Computed values

With harmonic transition-state theory on r2SCAN+rVV10//rev-vdW-DF2, we obtain for the surface reaction cyclo[CH(O)CHCHCH2CHCH](ads) → cyclo[CH(O)CHCHCHCHCH](ads) + H(ads) on Ir(100) (remark: the same calculation in rev-vdW-DF2 missed its lab check on barriers) a log₁₀ of the forward rate constant k_f (s⁻¹) at 200 °C of 8.2, a log₁₀ of the forward rate constant k_f (s⁻¹) at 300 °C of 9.1, a log₁₀ of the forward rate constant k_f (s⁻¹) at 400 °C of 9.8 and a log10 of the reverse rate constant in s⁻¹ at 300 °C, per site at unit coverages of 3.3.
Calculations on MoCl5* + H* → MoCl4* + HCl* on Mo(321) (10.8 H/nm² precoverage) (1.11 nm² cell) with harmonic transition-state theory on rev-vdW-DF2 (remark: this method missed its lab check on clean surfaces' barriers; it may split as it lands; the barrier may be far too high, as the path may not begin at the reactant's lowest pose; the layer rearranges into a higher form than its reference, and a lower one may exist; the path's real top is probably higher; only an estimate, as no saddle converged; may be too fast, as any rise to the separated fragments isn't counted) yield a log10(k_f/s⁻¹) at 200 °C, per site at unit coverages of -6.5, a log10(k_f/s⁻¹) at 300 °C, per site at unit coverages of -2.5 and a log10(k_f/s⁻¹) at 400 °C, per site at unit coverages of 0.3.
With harmonic transition-state theory on RPBE//rev-vdW-DF2, we obtain for SiI2OCH3* → CH3O* + SiI2* on the Si-terminated ZrSi2(021) surface (c < a < b) (remark: a lower path, on which other bonds change too, may exist) a log₁₀ of the forward rate constant k_f (s⁻¹) at 200 °C of 2.3, a log₁₀ of the forward rate constant k_f (s⁻¹) at 300 °C of 4.1, a log₁₀ of the forward rate constant k_f (s⁻¹) at 400 °C of 5.5 and a log10 of the reverse rate constant in s⁻¹ at 300 °C, per site at unit coverages of 0.6.
Calculations on RhCl3* → RhCl2* + Cl* on Rh(111) precovered with 9.9 CO/nm² (1.01 nm² cell) with harmonic transition-state theory on RPBE//rev-vdW-DF2 (remark: may be too fast, as any rise to the separated fragments isn't counted; the reactant is unbound in this method, so this means little) yield a log₁₀ of the forward rate constant k_f (s⁻¹) at 200 °C of 13.0, a log₁₀ of the forward rate constant k_f (s⁻¹) at 300 °C of 13.1 and a log₁₀ of the forward rate constant k_f (s⁻¹) at 400 °C of 13.1.
With harmonic transition-state theory on optB88-vdW//rev-vdW-DF2, we obtain for the reaction Si3H8* → SiH3SiH2* + SiH3* on Si-terminated tetragonal MoSi2(112) precovered with 3.6 (Cp) per nm² (1.65 nm² cell) (remark: the same calculation in rev-vdW-DF2 missed its lab check on clean surfaces' barriers; the barrier may be too high, as the path starts above the reactants' lowest state; the layer rearranges into a higher form than its reference, and a lower one may exist; the search may have missed a lower arrangement of the layer) a log₁₀ of the forward rate constant k_f (s⁻¹) at 200 °C of -6.9, a log₁₀ of the forward rate constant k_f (s⁻¹) at 300 °C of -3.8, a log₁₀ of the forward rate constant k_f (s⁻¹) at 400 °C of -1.5 and a log10(reaction probability per collision from the gas) at 300 °C, site blocking by the layer ignored of -16.1.
Calculations on Al(CH3)F* dissociation to Al(CH3)* + F* at the (111) surface of platinum with harmonic transition-state theory on r2SCAN+rVV10//rev-vdW-DF2 (remark: the same calculation in rev-vdW-DF2 missed its lab check on barriers; a bond is so stretched that an adsorbate may be little more than its pieces) yield a log₁₀ of the forward rate constant k_f (s⁻¹) at 200 °C of -8.9, a log₁₀ of the forward rate constant k_f (s⁻¹) at 300 °C of -5.0 and a log₁₀ of the forward rate constant k_f (s⁻¹) at 400 °C of -2.2.
With harmonic transition-state theory on RPBE//rev-vdW-DF2, we obtain for the reaction Rh(CH2CHCH2)(CO)2* → Rh(CO)2* + CH2CHCH2* on Si-terminated MnP-type RhSi(011) (axes b < a < c) precovered with 3.8 CH2CHCH2 per nm² (1.58 nm² cell) (remark: the layer has a lower arrangement that the search missed; the saddle has no imaginary mode on a rigid slab; the surface itself rearranges; may be too fast, as any rise to the separated fragments isn't counted; the reactant is unbound in this method, so this means little) a log₁₀ of the forward rate constant k_f (s⁻¹) at 200 °C of 13.0, a log₁₀ of the forward rate constant k_f (s⁻¹) at 300 °C of 13.1 and a log₁₀ of the forward rate constant k_f (s⁻¹) at 400 °C of 13.1.
Calculations on the SiH4* → SiH3* + H* elementary reaction on Si-terminated PtSi ((011) facet, axes b < a < c) with an Pt precoverage of 17.7 per nm² (1.58 nm² cell) with harmonic transition-state theory on rev-vdW-DF2 (remark: this method missed its lab check on clean surfaces' barriers; an adsorbed state may be short-lived; it may split as it lands; the saddle has no imaginary mode on a rigid slab) yield a log₁₀ of the forward rate constant k_f (s⁻¹) at 200 °C of 11.1, a log₁₀ of the forward rate constant k_f (s⁻¹) at 300 °C of 11.2 and a log₁₀ of the forward rate constant k_f (s⁻¹) at 400 °C of 11.3.
With harmonic transition-state theory on r2SCAN+rVV10//rev-vdW-DF2, we obtain for the dissociation step *SiBr(CH3)3 → *SiBr(CH3)2 + *CH3 on the (110) facet of W (remark: the same calculation in rev-vdW-DF2 missed its lab check on barriers; only an estimate, as no saddle converged; further bonds break past the saddle) a log₁₀ of the forward rate constant k_f (s⁻¹) at 200 °C of 5.4, a log₁₀ of the forward rate constant k_f (s⁻¹) at 300 °C of 6.8, a log₁₀ of the forward rate constant k_f (s⁻¹) at 400 °C of 7.8 and a log10 of the reactive sticking probability at 300 °C of -1.8.
Calculations on the reaction Cu(Cp)* + H* → Cu* + CpH* on Al/Cu-terminated θ-CuAl2(101) with harmonic transition-state theory on r2SCAN+rVV10//rev-vdW-DF2 (remark: the same calculation in rev-vdW-DF2 missed its lab check on barriers; the saddle is only one stage's, and another may be higher; DFT didn't follow the whole path) yield a log10(k_f/s⁻¹) at 200 °C, per site at unit coverages of 1.3, a log10(k_f/s⁻¹) at 300 °C, per site at unit coverages of 3.4, a log10(k_f/s⁻¹) at 400 °C, per site at unit coverages of 4.9 and a log10 of the reverse rate constant in s⁻¹ at 300 °C, per site at unit coverages of 10.8.
With harmonic transition-state theory on optB88-vdW//rev-vdW-DF2, we obtain for the reaction Hf(NH2)Cp2Cl2* → HfCp2(NH)Cl2* + H* on Hf/N-terminated HfN(100) (remark: the same calculation in rev-vdW-DF2 missed its lab check on barriers; an adsorbate's ring lies on the surface, and has nearly left its metal) a log₁₀ of the forward rate constant k_f (s⁻¹) at 200 °C of 3.7, a log₁₀ of the forward rate constant k_f (s⁻¹) at 300 °C of 5.2 and a log₁₀ of the forward rate constant k_f (s⁻¹) at 400 °C of 6.3.
Calculations on the reaction cyclo[CH(SiI2)CHCHCHCH]* → cyclo[CH(SiI)CHCHCHCH]* + I* on Si-terminated C49-TiSi2(021) (axes a < c < b) with harmonic transition-state theory on RPBE//rev-vdW-DF2 yield a log₁₀ of the forward rate constant k_f (s⁻¹) at 200 °C of 13.0, a log₁₀ of the forward rate constant k_f (s⁻¹) at 300 °C of 13.1, a log₁₀ of the forward rate constant k_f (s⁻¹) at 400 °C of 13.1 and a log10 of the reverse rate constant in s⁻¹ at 300 °C, per site at unit coverages of 1.8.
With harmonic transition-state theory on RPBE//rev-vdW-DF2, we obtain for the decomposition of adsorbed Al(CH3CH(CH2)CH3)(acac) to adsorbed Al(acac) and CH3CH(CH2)CH3 fragments on RuAl(110) with Al/Ru termination (acac: acetylacetonate) a log₁₀ of the forward rate constant k_f (s⁻¹) at 200 °C of 8.2, a log₁₀ of the forward rate constant k_f (s⁻¹) at 300 °C of 9.3, a log₁₀ of the forward rate constant k_f (s⁻¹) at 400 °C of 10.1 and a log10 of the reverse rate constant in s⁻¹ at 300 °C, per site at unit coverages of 1.4.
Calculations on the dissociation of adsorbed CH2CH2N(CH2)CH2 into adsorbed CH2CH2NCH2 and CH2 on the Al-terminated Ni2Al3(10-11) surface with harmonic transition-state theory on rev-vdW-DF2 (remark: this method missed its lab check on barriers) yield a log₁₀ of the forward rate constant k_f (s⁻¹) at 200 °C of -1.4, a log₁₀ of the forward rate constant k_f (s⁻¹) at 300 °C of 1.3, a log₁₀ of the forward rate constant k_f (s⁻¹) at 400 °C of 3.2 and a log10 of the reverse rate constant in s⁻¹ at 300 °C, per site at unit coverages of -4.9.
Calculations on the reaction SiCl2* → SiCl* + Cl* on Si-terminated Mo3Si(110) precovered with 14.8 Si per nm² (1.35 nm² cell) with harmonic transition-state theory on RPBE//rev-vdW-DF2 (remark: an adsorbed state may be short-lived; the layer has a lower arrangement that the search missed) yield a log₁₀ of the forward rate constant k_f (s⁻¹) at 200 °C of 6.4, a log₁₀ of the forward rate constant k_f (s⁻¹) at 300 °C of 7.4 and a log₁₀ of the forward rate constant k_f (s⁻¹) at 400 °C of 8.2.
With harmonic transition-state theory on r2SCAN+rVV10//rev-vdW-DF2, we obtain for the reaction HCOOH* → COOH* + H* on Ru(10-15) precovered with 5.9 C2H5 per nm² (1.35 nm² cell) (remark: the same calculation in rev-vdW-DF2 missed its lab check on clean surfaces' barriers; the layer rearranges into a higher form than its reference, and a lower one may exist; the layer has a lower arrangement that the search missed; the search may have missed a lower arrangement of the layer) a log₁₀ of the forward rate constant k_f (s⁻¹) at 200 °C of 6.8, a log₁₀ of the forward rate constant k_f (s⁻¹) at 300 °C of 7.8 and a log₁₀ of the forward rate constant k_f (s⁻¹) at 400 °C of 8.5.
Calculations on PH3* dissociation to PH2* + H* on the CoSi2(110) surface exposing both Co and Si with harmonic transition-state theory on optB88-vdW//rev-vdW-DF2 (remark: the same calculation in rev-vdW-DF2 missed its lab check on barriers) yield a log₁₀ of the forward rate constant k_f (s⁻¹) at 200 °C of 3.8, a log₁₀ of the forward rate constant k_f (s⁻¹) at 300 °C of 5.3, a log₁₀ of the forward rate constant k_f (s⁻¹) at 400 °C of 6.3, a log10 of the reverse rate constant in s⁻¹ at 300 °C, per site at unit coverages of 5.6 and a log10 of the reactive sticking probability at 300 °C of -0.1.
With harmonic transition-state theory on optB88-vdW//rev-vdW-DF2, we obtain for the reaction SiH4* → SiH3* + H* on Si-terminated IrSi(011) (axes b < a < c) precovered with 7.6 Si per nm² (1.57 nm² cell) (remark: the same calculation in rev-vdW-DF2 missed its lab check on clean surfaces' barriers) a log₁₀ of the forward rate constant k_f (s⁻¹) at 200 °C of 8.5, a log₁₀ of the forward rate constant k_f (s⁻¹) at 300 °C of 9.0, a log₁₀ of the forward rate constant k_f (s⁻¹) at 400 °C of 9.3, a log10 of the reverse rate constant in s⁻¹ at 300 °C, per site at unit coverages of 2.6 and a log10 of the reactive sticking probability at 300 °C of -2.0.
With harmonic transition-state theory on optB88-vdW//rev-vdW-DF2, we obtain for the elementary step Si2H6* → SiH3SiH2* + H* on the Si termination of TaSi2(10-12) at 6.5 nm⁻² I precoverage (1.53 nm² cell) (remark: the same calculation in rev-vdW-DF2 missed its lab check on clean surfaces' barriers; the surface itself rearranges; an adsorbed state may be short-lived; the layer rearranges into a higher form than its reference, and a lower one may exist; the search may have missed a lower arrangement of the layer) a log₁₀ of the forward rate constant k_f (s⁻¹) at 200 °C of -3.6, a log₁₀ of the forward rate constant k_f (s⁻¹) at 300 °C of -1.2, a log₁₀ of the forward rate constant k_f (s⁻¹) at 400 °C of 0.5 and a log10 of the reverse rate constant in s⁻¹ at 300 °C, per site at unit coverages of 9.4.
With harmonic transition-state theory on optB88-vdW//rev-vdW-DF2, we obtain for Al(C2H5)2I* → Al(C2H5)I* + C2H5* on the Al/Cu-terminated η2-CuAl(001) surface, indexed with b < c < a (remark: the same calculation in rev-vdW-DF2 missed its lab check on barriers) a log₁₀ of the forward rate constant k_f (s⁻¹) at 200 °C of 11.5, a log₁₀ of the forward rate constant k_f (s⁻¹) at 300 °C of 11.7, a log₁₀ of the forward rate constant k_f (s⁻¹) at 400 °C of 11.8, a log10 of the reverse rate constant in s⁻¹ at 300 °C, per site at unit coverages of 9.1 and a log10 of the reactive sticking probability at 300 °C of 0.0.
With harmonic transition-state theory on rev-vdW-DF2, we obtain for the reaction Co(acac)2* → Co(CH3C(O)CHC(CH2)O)(acac)* + H* on Co/Si-terminated CoSi(100) precovered with 6.4 Cl per nm² (1.56 nm² cell, acac: acetylacetonate) (remark: this method missed its lab check on clean surfaces' barriers; may be too fast, as any rise to the separated fragments isn't counted) a log₁₀ of the forward rate constant k_f (s⁻¹) at 200 °C of -3.6, a log₁₀ of the forward rate constant k_f (s⁻¹) at 300 °C of -1.0 and a log₁₀ of the forward rate constant k_f (s⁻¹) at 400 °C of 0.9.
Calculations on the reaction SiH3CH3* → CH3* + SiH3* on Ru/Si-terminated CsCl-type RuSi(110) precovered with 2.1 tmm per nm² (0.97 nm² cell, tmm: trimethylenemethane) with harmonic transition-state theory on rev-vdW-DF2 (remark: this method missed its lab check on clean surfaces' barriers; it may split as it lands; the surface itself rearranges) yield a log₁₀ of the forward rate constant k_f (s⁻¹) at 200 °C of -9.3, a log₁₀ of the forward rate constant k_f (s⁻¹) at 300 °C of -5.4 and a log₁₀ of the forward rate constant k_f (s⁻¹) at 400 °C of -2.8.
With harmonic transition-state theory on optB88-vdW//rev-vdW-DF2, we obtain for the reaction Ti(CH3)2Cp2* → Ti(CH2)(CH3)Cp2* + H* on Si/Ti-terminated Ti5Si3(0001) (remark: the same calculation in rev-vdW-DF2 missed its lab check on barriers; the program warned about an electronic state; only an estimate, as no saddle converged) a log₁₀ of the forward rate constant k_f (s⁻¹) at 200 °C of 7.6, a log₁₀ of the forward rate constant k_f (s⁻¹) at 300 °C of 8.6, a log₁₀ of the forward rate constant k_f (s⁻¹) at 400 °C of 9.3 and a log10 of the reactive sticking probability at 300 °C of 0.0.
With harmonic transition-state theory on r2SCAN+rVV10//rev-vdW-DF2, we obtain for the reaction Rh(CH2CHCH2)(CO)2* → Rh(CH2CHCH)(CO)2* + H* on Al/Rh-terminated RhAl(110) precovered with 15.8 Rh per nm² (1.01 nm² cell) (remark: the same calculation in rev-vdW-DF2 missed its lab check on clean surfaces' barriers; it may split as it lands; may be too fast, as any rise to the separated fragments isn't counted) a log₁₀ of the forward rate constant k_f (s⁻¹) at 200 °C of 12.5, a log₁₀ of the forward rate constant k_f (s⁻¹) at 300 °C of 12.6 and a log₁₀ of the forward rate constant k_f (s⁻¹) at 400 °C of 12.6.
With harmonic transition-state theory on RPBE//rev-vdW-DF2, we obtain for the CH3NH* → CH3N* + H* step on Al-terminated D0₂₃-ZrAl3(110) a log₁₀ of the forward rate constant k_f (s⁻¹) at 200 °C of -1.6, a log₁₀ of the forward rate constant k_f (s⁻¹) at 300 °C of 1.0, a log₁₀ of the forward rate constant k_f (s⁻¹) at 400 °C of 2.8 and a log10 of the reverse rate constant in s⁻¹ at 300 °C, per site at unit coverages of 3.7.
With harmonic transition-state theory on r2SCAN+rVV10//rev-vdW-DF2, we obtain for the reaction Ni(acac)2* → Ni(acac)* + acac* on Ni/Si-terminated NiSi(010) (axes b < a < c) (acac: acetylacetonate) (remark: the same calculation in rev-vdW-DF2 missed its lab check on barriers; the surface itself rearranges; the barrier may be far too high, as the path may not begin at the reactant's lowest pose) a log₁₀ of the forward rate constant k_f (s⁻¹) at 200 °C of 8.3, a log₁₀ of the forward rate constant k_f (s⁻¹) at 300 °C of 9.4, a log₁₀ of the forward rate constant k_f (s⁻¹) at 400 °C of 10.1, a log10 of the reverse rate constant in s⁻¹ at 300 °C, per site at unit coverages of -3.1 and a log10 of the reactive sticking probability at 300 °C of 0.0.
With harmonic transition-state theory on RPBE//rev-vdW-DF2, we obtain for the reaction NiH(tmeda)Cl* + H* → Ni(tmeda)Cl* + H2* on Al-terminated NiAl(100) (tmeda: tetramethylethylenediamine) (remark: the saddle has no imaginary mode on a rigid slab) a log10(k_f/s⁻¹) at 200 °C, per site at unit coverages of -3.2, a log10(k_f/s⁻¹) at 300 °C, per site at unit coverages of -0.3, a log10(k_f/s⁻¹) at 400 °C, per site at unit coverages of 1.8 and a log10 of the reverse rate constant in s⁻¹ at 300 °C, per site at unit coverages of 3.8.
Calculations on bond scission in SiHI2* yielding SiHI* + I* on Si-terminated HfSi(210) (axes chosen so that b < c < a) with harmonic transition-state theory on r2SCAN+rVV10//rev-vdW-DF2 (remark: the same calculation in rev-vdW-DF2 missed its lab check on barriers; an adsorbate has partly split) yield a log₁₀ of the forward rate constant k_f (s⁻¹) at 200 °C of 11.2, a log₁₀ of the forward rate constant k_f (s⁻¹) at 300 °C of 11.4 and a log₁₀ of the forward rate constant k_f (s⁻¹) at 400 °C of 11.5.
With harmonic transition-state theory on r2SCAN+rVV10//rev-vdW-DF2, we obtain for the dissociation of adsorbed WCl into adsorbed W and Cl on the Si-terminated (112) surface of tetragonal WSi2 at an initial iodine coverage of 4.8 atoms/nm² (1.24 nm² cell) (remark: the same calculation in rev-vdW-DF2 missed its lab check on clean surfaces' barriers; the saddle has no imaginary mode on a rigid slab; the surface itself rearranges; the layer rearranges into a higher form than its reference, and a lower one may exist) a log₁₀ of the forward rate constant k_f (s⁻¹) at 200 °C of 9.0, a log₁₀ of the forward rate constant k_f (s⁻¹) at 300 °C of 9.6 and a log₁₀ of the forward rate constant k_f (s⁻¹) at 400 °C of 10.0.